crystal & space group & theory & result \\
\hline
BaMgZn$_2$Ga & Imm2, No. 44 & r2SCAN & interband ε$_2$ at 0.5 eV 46; interband ε$_2$ at 0.75 eV 35; interband ε$_2$ at 1 eV 32; interband ε$_2$ at 1.25 eV 26; interband ε$_2$ at 1.5 eV 17; interband ε$_2$ at 2 eV 17 \\
Mg$_2$CuZn$_2$ & Cmc2$_1$, No. 36 & r2SCAN & interband ε$_2$ at 0.5 eV 71; interband ε$_2$ at 0.75 eV 75; interband ε$_2$ at 1 eV 62; interband ε$_2$ at 1.25 eV 64; interband ε$_2$ at 1.5 eV 54; interband ε$_2$ at 2 eV 20 \\
HfFe & Pm-3m, No. 221 & r2SCAN & interband ε$_2$ at 3 eV 22; interband ε$_2$ at 5 eV 12 \\
Mg$_2$PdAu$_4$ & I4/mmm, No. 139 & r2SCAN & interband ε$_2$ at 3 eV 7.5; interband ε$_2$ at 5 eV 4.5 \\
Ag$_3$Au$_4$Ga & I4/mmm, No. 139 & r2SCAN & interband ε$_2$ at 3 eV 7.5; interband ε$_2$ at 5 eV 4.1 \\
YZnGe2 & I4/mmm & r2SCAN & interband ε$_2$ at 0.5 eV 87; interband ε$_2$ at 0.75 eV 53; interband ε$_2$ at 1 eV 32; interband ε$_2$ at 1.25 eV 23; interband ε$_2$ at 1.5 eV 21; interband ε$_2$ at 2 eV 13 \\
ScPdAgIn & F-43m, No. 216 & r2SCAN & interband ε$_2$ at 3 eV 11; interband ε$_2$ at 5 eV 10 \\
Zr$_3$CN$_2$ & P-3m1, No. 164 & r2SCAN & interband ε$_2$ at 0.5 eV 9.8; interband ε$_2$ at 0.75 eV 3.6; interband ε$_2$ at 1 eV 1.9; interband ε$_2$ at 1.25 eV 1.3; interband ε$_2$ at 1.5 eV 0.95; interband ε$_2$ at 2 eV 1.4 \\
MoCr & Imma, No. 74 & r2SCAN & interband ε$_2$ at 3 eV 28; interband ε$_2$ at 5 eV 15 \\
SrCaPd4 & F-43m & r2SCAN & interband ε$_2$ at 0.5 eV 29; interband ε$_2$ at 0.75 eV 31; interband ε$_2$ at 1 eV 34; interband ε$_2$ at 1.25 eV 34; interband ε$_2$ at 1.5 eV 29; interband ε$_2$ at 2 eV 20 \\
ScRh$_2$Ga & P4/mmm, No. 123 & r2SCAN & interband ε$_2$ at 0.5 eV 20; interband ε$_2$ at 0.75 eV 41; interband ε$_2$ at 1 eV 44; interband ε$_2$ at 1.25 eV 39; interband ε$_2$ at 1.5 eV 25; interband ε$_2$ at 2 eV 20 \\
Ti$_3$Mn$_2$Au & P4/mmm, No. 123 & r2SCAN & interband ε$_2$ at 0.5 eV 78; interband ε$_2$ at 0.75 eV 67; interband ε$_2$ at 1 eV 34; interband ε$_2$ at 1.25 eV 22; interband ε$_2$ at 1.5 eV 21; interband ε$_2$ at 2 eV 14 \\
La$_4$NiTe$_3$ & Cmmm, No. 65 & r2SCAN+rVV10 & interband ε$_2$ at 3 eV 6.9; interband ε$_2$ at 5 eV 9.2 \\
Ca$_3$Pt$_2$Sn$_7$ & Cmmm, No. 65 & r2SCAN & interband ε$_2$ at 0.5 eV 68; interband ε$_2$ at 0.75 eV 38; interband ε$_2$ at 1 eV 29; interband ε$_2$ at 1.25 eV 27; interband ε$_2$ at 1.5 eV 26; interband ε$_2$ at 2 eV 17 \\
CrFe$_8$ & I4/mmm, No. 139 & r2SCAN & interband ε$_2$ at 0.5 eV 62; interband ε$_2$ at 0.75 eV 48; interband ε$_2$ at 1 eV 38; interband ε$_2$ at 1.25 eV 32; interband ε$_2$ at 1.5 eV 30; interband ε$_2$ at 2 eV 25 \\
TiV$_2$Ir$_9$ & P4/mmm, No. 123 & r2SCAN & interband ε$_2$ at 0.5 eV 44; interband ε$_2$ at 0.75 eV 46; interband ε$_2$ at 1 eV 44; interband ε$_2$ at 1.25 eV 60; interband ε$_2$ at 1.5 eV 53; interband ε$_2$ at 2 eV 48 \\